First-principles data

- Y2LaNa3Se6 (C2/m): r²SCAN+rVV10 shear modulus G 27.2 GPa, E-modulus 67.0 GPa, Poisson's ratio 0.23, crystal density 4.55 g/cm^3, bulk modulus B 40.8 GPa, universal anisotropic index 0.40
- Bi2Yb (Cmcm): r²SCAN+rVV10 density of states at the Fermi level 0.53 per eV per atom
- ZnAlMoO4 (Cmcm): r²SCAN critical temperature for antiferromagnetic order 124 K, MFA critical temperature Tc 691 K, ΘCW -593 K
- ZnCo4Ge6 (I-42m): r²SCAN electric field gradient (EFG) Vzz at cobalt nuclei -2.25 ×10²¹ V/m², asymmetry parameter of the electric field gradient at Co 0.60, size of the Co NMR quadrupolar coupling CQ 22.9 MHz, highest nuclear quadrupole resonance frequency of cobalt 4.72 MHz, electric field gradient (EFG) Vzz at zinc nuclei 4.75 ×10²¹ V/m², asymmetry parameter of the electric field gradient at Zn 0.00
- ScNiS2 (P3m1): r²SCAN net magnetic moment μ 0.20 μB/atom
- GaCu3Ni2 (Cmcm): r²SCAN volume 11.4 A^3/atom
- RbCaP3O9 (P-6c2): r²SCAN volume 15.6 A^3/atom
- Al2Ga2YLa (P-3m1): r²SCAN density of states at the Fermi level 0.45 per eV per atom
- PdHgBaF6 (C2): r²SCAN number of electrons in occupied 5p states per Ba atom 6.0, mean energy of the filled barium 5p states measured from the valence band edge -10.40 eV, number of electrons in occupied 5d states per Hg atom 9.8, mean energy of the filled mercury 5d states measured from the valence band edge -5.50 eV, number of electrons in occupied 4d states per Pd atom 8.4, mean energy of the filled palladium 4d states measured from the valence band edge -1.88 eV
- AgLi2Cl3 (Fdd2): r²SCAN distance to the convex hull 19 meV/atom, cohesion energy 3.23 eV per atom, crystal density 2.84 g/cm^3
- 1T-ZrS2 (P-3m1): r²SCAN+rVV10 mean net atomic charge of Zr from Bader analysis 2.19 e, mean net atomic charge of S from Bader analysis -1.10 e
- EuF3 (Pnma): r²SCAN bulk elastic modulus 121 GPa
- Cu2Ba2O3 (C2/m): r²SCAN bulk elastic modulus 52 GPa
- Rh2PtK2Se6 (C2/m): r²SCAN+rVV10 number of electrons in occupied 3p states per K atom 6.0, mean energy of the filled potassium 3p states measured from the valence band edge -14.23 eV, number of electrons in occupied 5d states per Pt atom 8.4, mean energy of the filled platinum 5d states measured from the valence band edge -3.68 eV, number of electrons in occupied 4d states per Rh atom 7.9, mean energy of the filled rhodium 4d states measured from the valence band edge -2.12 eV
- NaUO6As (P-1): r²SCAN size of the As NMR quadrupolar coupling CQ 17.0 MHz, highest nuclear quadrupole resonance frequency of arsenic 9.52 MHz
- PdMg2Si2 (C2/m): r²SCAN lightness (L*) 73, color coordinate a* 1, colour coordinate b* -6, C* (CIELAB color) 7